crystal, space group, case, method, remark, result, observed
an isolated pair of neutral Nb and Ir atoms, -, "lowest electronic state found, head-on collision, by centre-of-mass energy", scalar-relativistic Hartree-Fock, not checked against measurements, distance of closest approach at 300 eV 0.951 Å; distance of closest approach at 1000 eV 0.720 Å; distance of closest approach at 3000 eV 0.527 Å, -
single F-for-O substitution in an amorphous oxide with cation composition In:Ga:Zn = 5:1:3, -, "O site, d(O–Zn) = 1.91, 1.98 Å and d(O–In) = 2.16, 2.23 Å in the defect-free cell, EF = E_CBM, chemical potentials from ½F₂ and ½O₂", HSE06 (relaxed in HSE06), a learned potential made the glass; not checked against measurements; one site in one model, "defect formation energy, q = +1 -0.57 eV; defect formation energy, q = -1 2.52 eV", -
vitreous Y₂Si₂O₇, -, "reaction Si-O + H2O → Si-OH + H-O of one molecule with one Si-O bond, one site chosen for a low-lying TS, bond length 1.57 Å, attacked Si neighbors: 4 O, leaving O neighbors: 1 Si + 1 Y, Si–O–Y angle: 139°", transition-state theory on r²SCAN+rVV10, "not checked against measurements; a learned potential made the glass; other bonds change too; the highest of 2 saddles; includes the molecule's move from another atom, where it may react more easily; rough, as the saddle's unstable mode wasn't resolved; the attacked bond doesn't fully break; a higher saddle may lie on the way; no tunnelling or back reaction", log10(A/s⁻¹) at 25 °C (ZPE term included in A) 12.8; log10(A/s⁻¹) at 400 °C (ZPE term included in A) 12.8; log10(A/s⁻¹) at 900 °C (ZPE term included in A) 12.8, -
"amorphous mixed oxide of indium, gallium and zinc in the atomic proportions 5:1:6", -, "Zn atom (bonded to 5 O; to 4 O without the defect; 3.67 Å from the defect) at an O vacancy (charge 0; the missing O was bonded to 4 In; nearest metals In at 1.5 Å, In at 2.1 Å, In at 2.2 Å, In at 2.6 Å and Zn at 3.7 Å)", r²SCAN, such values missed their lab check; a learned potential made the glass, ⁶⁷Zn NQCC (C_Q) -22.6 MHz; EFG asymmetry parameter η 0.72, -
interstitial-type H defect near the boundary of non-crystalline Hf₀.₅Zr₀.₅O₂ on non-crystalline SiO₂, -, "amorphous Hf₀.₅Zr₀.₅O₂ layer, 4.5 Å away from interface 1, bonded to 1 oxygen when the charge is +2, and to 1 hafnium and 1 zirconium when it is -2", r²SCAN, "one site in one model; a metastable level in HSE06; the H stays a proton, with its electrons on the stack's own atoms; its depth differs with its charge; the same calculation in HSE06 missed its lab check", "Et − Ev (0/-1), a-Hf₀.₅Zr₀.₅O₂ 1.75 eV", -
SiHOH(a) → SiOH(a) + H(a) on the Si-terminated (112) face of the tetragonal polymorph of WSi₂, -, -, optB88-vdW//rev-vdW-DF2, "the same calculation in rev-vdW-DF2 missed its lab check; the barrier may be too low, as DFT didn't follow the whole path", Ea from the adsorbed reactant 0.68 eV, -
"V,N-codoped polar orthorhombic HfO₂ (Pca2₁) with V on 3.12% of cation sites and N on 1.56% of anion sites", -, "stress-free, one SQS (Hf₃₁VO₆₃N), homogeneous switching, polar layers become spacers and spacers become polar", r²SCAN+rVV10, not checked against measurements, "energy barrier for polarization reversal 78.3 meV per formula unit; energy difference between the reversed and initial states at fixed dopant positions 10.6 meV per formula unit; spontaneous polarisation along c, taken as half the switched charge 51.4 μC/cm²", -
Si vacancy near the SiO₂/Si₀.₇₅Ge₀.₂₅(001) interface (Si₀.₇₅Ge₀.₂₅ strained to Si), -, "distance into Si₀.₇₅Ge₀.₂₅ from interface 2: 4.8 Å, first coordination shell of 1 Ge and 3 Si", HISS, one site in one model; shallow levels aren't counted; a nearby site is lower; a lower state of another sort isn't counted, preferred charge state in the p-type limit (Fermi level at the Si₀.₇₅Ge₀.₂₅ VBM) 1 e; stable charge q at the Si₀.₇₅Ge₀.₂₅ conduction-band edge Fermi level position -1 e, -
"Sb–Pb pair (neutral atoms, isolated)", -, "lowest state found, E_int/Vnn, with Vnn the nuclear repulsion energy", scalar-relativistic r²SCAN, "not checked against measurements; lacks spin-orbit coupling, which matters here", Coulomb screening function at an internuclear distance of 2 Å 9.89e-05; Coulomb screening function at an internuclear distance of 2.2 Å -1.32e-05; Coulomb screening function at an internuclear distance of 2.4 Å -6.51e-05, -
bare Ru(0001) surface, -, "Si atom (in C4H10NSi; bonded to H and N, and to 3 Ru of the surface) of reacted SiH3(NEt2) (split into C4H10NSi (on Ru) and 3 × H (on Ru)), areal coverage of 0.99 per square nanometer", r²SCAN ΔSCF on r²SCAN+rVV10 geometries, "its lab check passed, but had no case like this; other products may be lower", "Si 2p3/2 binding energy (referenced to the Fermi level, calibrated to one measured line) 99.30 eV", -
clean Ge(001)-2×1, -, "reaction Sn (second layer) + Ge (top layer) → Sn (top layer) + Ge (second layer) (direct exchange between the top two layers; the two bonded atoms swap places directly, with no adatom or vacancy to help), 2.56 nm² cell", r²SCAN+rVV10, not checked against measurements; a bare dimer is flat rather than buckled in some state; a structure isn't fully relaxed; its electronic state is in doubt, "activation energy barrier (Ea) 1.37 eV; Ea,rev 1.59 eV; overall activation energy, largest rise from any state to a later one 1.37 eV", -
wurtzite GaN with Zn on 8.33% of the cation sites and O on 8.33% of the anion sites, -, "zero stress, one Ga₄₄Zn₄N₄₄O₄ SQS supercell, best unconstrained minimum-energy path found for switching 48 f.u.", HSE06 on r²SCAN+rVV10 geometries, -, calculated bandgap energy (at the transition state) 2.8 eV, -
one O atom on defective freestanding ML h-BN (single V_B), -, -, transition-state theory on RPBE-D3(0) on r²SCAN+rVV10 geometries, "not checked against measurements; a lower path may be missing; only between two bound sites, not for getting free; leaving the opening costs more; rough, by a factor of ten or more; no tunnelling", log₁₀(k/s⁻¹) for through-sheet barrier crossing from the landing site at 25 °C 4.0; log₁₀(k/s⁻¹) for through-sheet barrier crossing from the landing site at 400 °C 9.0, -
the reaction Ti(N(CH3)2)2Cl2* + AlI2* → Ti(N(CH3)2)2Cl* + AlClI2* on Al-terminated Al3Ti(110), -, -, RPBE//rev-vdW-DF2, further bonds break past the saddle, "ETS − EIS, with the reactants adsorbed separately as the initial state 0.67 eV", -
"AlCl3 adsorbed on hydroxylated MgO(111), with 13.1 bridging OH per nm²", -, "coverage 1.09 per nm², intact", r²SCAN+rVV10, -, "surface preparation energy (distortion to the adsorption geometry) 1.57 eV; E_def(adsorbate) 2.82 eV; interaction energy (E_int) of the distorted fragments, adsorbate and surface -7.33 eV; nonlocal correlation contribution to the adsorption energy (dispersion) -0.40 eV; zero-point energy change upon adsorption (ΔZPE) 0.03 eV; highest harmonic wavenumber of the adsorbate 464 cm-1", -
dissociative attachment process e + C₂HF → H + C₂F⁻ in the gas phase, -, parent molecule: fluoroacetylene, CCSD(T)//ωB97X-D3(BJ), not checked against measurements, 0 K thermochemical threshold energy 2.49 eV, -
dissociative attachment process e + BHCl → Cl + BH⁻ in the gas phase, -, -, r²SCAN-D4//ωB97X-D3(BJ), not checked against measurements, 0 K thermochemical threshold energy 4.45 eV, -
"amorphous mixed oxide of indium, gallium and zinc in the atomic proportions 1:3:2", -, "Ga atom (bonded to 5 O; 3.74 Å from the defect) at an O vacancy (charge +2; the missing O was bonded to 2 In, 1 Ga and 1 Zn; nearest metals In at 2.1 Å, Ga at 2.2 Å, Zn at 2.5 Å, Zn at 3.6 Å and In at 3.6 Å)", r²SCAN, "such values missed their lab check; a learned potential made the glass; the sign means little, as η is near 1", gallium-71 quadrupolar coupling C_Q -16.1 MHz; EFG asymmetry parameter η 0.97, -
Hf–O bond-breaking reaction between HF₂⁻ and Hf(OH)₃-OSi(OH)₃ (hafnium silicate in the cluster approximation) under aqueous conditions, -, "3 additional explicit H₂O, etchant at 1 mol L⁻¹, path starting with binding of the new group at the metal center", ωB97M-V/SMD//B3LYP-D4, "this method missed its lab check; no saddle was found, so a constrained structure stands in for it; includes the metal's uptake of water; the metal may hold too few waters; forms with a further bridge, which can be much lower, were left out", TS4 electronic energy relative to infinitely separated reactants (Hf-O bond scission) -151.4 kJ/mol, -
hydroxylated monoclinic HfO₂(1̄11) slab carrying 2.3 bridging and 2.3 terminal OH groups per square nanometer, -, "band of the O-H stretch of hydrogen-bonded OH bonded to two Hf and Mo (one mode per cell) at the reacting site after the step Mo(CO)6 → Mo(CO)5* + CO, cell covering 1.3 square nanometres", rev-vdW-DF2, the product may have lower forms, mean bond length ⟨r⟩ of the stretching bonds 1.036 Å, -
an O vacancy with added NH near the interface of amorphous Al2O3 on amorphous InGaZnO4, -, 1.5 Å into the amorphous InGaZnO4 from interface 1, HISS, one site in one model; the glass itself may hold the carrier; the same calculation in HSE06 missed its lab check, "Et − Ev (+2/0), a-InGaZnO₄ 2.64 eV", -
D022 HfGa₃, -, "single-crystalline, (001) top surface, in-plane current with I ⟂ [100], specularity parameter p = 0 at all surfaces", r²SCAN + a Boltzmann size-effect model, not checked against measurements; its bulk resistivity comes from a calculation that missed its lab check, "film resistivity ρ at t = 5 nm, T = 295 K 21.3 μΩ cm; film resistivity ρ at t = 10 nm, T = 295 K 16.5 μΩ cm; film resistivity ρ at t = 20 nm, T = 295 K 13.8 μΩ cm", -
TiO₂, P4₂/mnm, "[001](110) slip, d = 0.71 Å between the atomic planes on either side of the cut", PBEsol on r²SCAN geometries, not checked against measurements, γ_usf with in-plane atomic positions held fixed and relaxation along the plane normal 1241 mJ/m², -
AlHCl2 adsorbed on Al-terminated RuAl(100), -, -, optB88-vdW//rev-vdW-DF2, the same calculation in rev-vdW-DF2 missed its lab check, "adsorption energy E_ads (negative = bound) -2.53 eV; formation energy relative to Al(s), HCl(g) and H₂(g) -4.44 eV", -
bcc Ta(110) / C54 TiSi2(001) junction, -, "stack reads bottom to top, 10-to-4 surface-cell matching with strain ≤ 0.9%, crystal-to-crystal rotation of close-packed rows 4°, lattice constants a < b < c", r²SCAN, this method missed its lab check; an idealized interface; it has moments that may be an artifact, Wad (TiSi₂ on Ta) 4.23 J/m2, -
surface reaction HCOOH(ads) + F(ads) → HCOO(ads) + HF(ads) on Ir(211), -, -, rev-vdW-DF2, this method missed its lab check; a lower minimum lies just before the saddle; the saddle is mainly another motion than the bond's breaking, "ETS − EIS, with the reactants adsorbed separately as the initial state 0.03 eV", -
amorphous Si3N4 with 4.3 NH2 and 4.3 NH per nm², -, "Mo atom (bonded to 4 N, and to N of the surface) of intact adsorbed Mo(NMe2)4, coverage 0.86 per nm²", r²SCAN ΔSCF on r²SCAN+rVV10 geometries, "not checked against measurements; one small patch, and a learned potential made the glass; the surface is metastable, as it has a lower form; partly dissociated, with a bond stretched by over 18%; a bond of the surface opens; less sure for a transition metal in a compound", core-level Mo 3d5/2 binding-energy shift (relative to Mo bonded to 4 N in gaseous Mo(NMe2)4) 0.06 eV; initial-state part of the Mo 3d5/2 shift (relative to Mo bonded to 4 N in gaseous Mo(NMe2)4) 1.10 eV; final-state (screening) part of the Mo 3d5/2 shift (relative to Mo bonded to 4 N in gaseous Mo(NMe2)4) -1.04 eV, -
zinc-blende ZnSe, -, substitutional Ti impurity at the Zn site, HSE, less sure for a partly filled d or f shell; the host's gap may be too narrow; this method missed its lab check, ε(2+/+) − Ev 0.31 eV; Ec − ε(2+/+) 2.11 eV; ε(+/0) − Ev 1.38 eV; Ec − ε(+/0) 1.04 eV, "ZnSe (F-43m): defect level above the valence band 1.75 eV (for Ti, donor (0/+), substitutional on cation site)"
Ag_Ta substitutional defect in amorphous Ta₄N₅, -, unweighted average over sites, r²SCAN, not checked against measurements; a learned potential made the glass; some hops differ from the host atom's; sites were chosen for an easy hop of the host's atom, E_bind to an adjacent Ta vacancy (> 0 for attraction) -0.34 eV, -
the gas-phase dissociation Si(OH)(OtBu)3 → Si(OtBu)3 + OH, -, -, ωB97M-V//ωB97X-D3(BJ), not checked against measurements, bond dissociation energy at 0 K 5.99 eV, -
diamond-cubic Ge, Fd-3m, "Sn on Ge's site, at the measured lattice, charge 0, atom: Ge with 3 Ge at 2.44 Å and 1 Sn at 2.58 Å, 2.6 Å from the defect", r²SCAN ΔSCF, such values missed their lab check; one k-point can split like atoms by about 0.3 eV, Ge 2p BE shift vs. pristine crystal -0.11 eV; initial-state contribution to the Ge 2p core-level shift relative to the perfect crystal -0.08 eV; ΔEB(Ge 2p) due to final-state effects (vs. the pristine host) -0.03 eV, -
5-layer stack of GaSe in AbbA BccB AbbA BccB AbbA stacking, -, "stacking sequence read from the bottom up, capital letters denote anions", r²SCAN+rVV10, -, van der Waals gap between the facing atomic planes of layers 1 and 2 from the bottom 3.303 Å; van der Waals gap between the facing atomic planes of layers 2 and 3 from the bottom 3.295 Å; van der Waals gap between the facing atomic planes of layers 3 and 4 from the bottom 3.295 Å; van der Waals gap between the facing atomic planes of layers 4 and 5 from the bottom 3.303 Å, -